{"formula": "CSi7", "sg": "Cm", "case": "(010) surface, 5.4 Å film", "xc": "PW91", "WF [eV]": 4.92}
{"formula": "Ir3Pt", "sg": "P63/mmc", "case": "(0001) surface, 6.7 Å film", "xc": "r2SCAN meta-GGA", "WF [eV]": 5.63}
{"formula": "In4Sn", "sg": "C2/m", "case": "(010) surface, 7.1 Å film", "xc": "DFT (PBE)", "WF [eV]": 3.98}
{"formula": "ordered Hf0.5Zr0.5H2", "sg": "C2/m", "case": "(010) surface, 7.0 Å film", "xc": "DFT (PBEsol)", "WF [eV]": 3.00}
{"formula": "WC-type NV", "sg": "P-6m2", "case": "(11-20) surface, 6.8 Å film", "experiment": "NV (Fm-3m): work function = 3.56 eV", "xc": "DFT (PBE)", "WF [eV]": 4.07}
{"formula": "SSnTe", "sg": "P3m1", "case": "atomically thin sheet, 2 layers", "xc": "PBEsol+D3", "WF [eV]": 4.95}
{"formula": "B20 RuGe", "sg": "P213", "case": "(001) surface, 9.8 Å film", "xc": "rev-vdW-DF2", "WF [eV]": 4.86}
{"formula": "marcasite-type FeSe2", "case": "(100) surface, 11.7 Å film", "xc": "PW91", "remark": "doubtful", "WF [eV]": 4.94}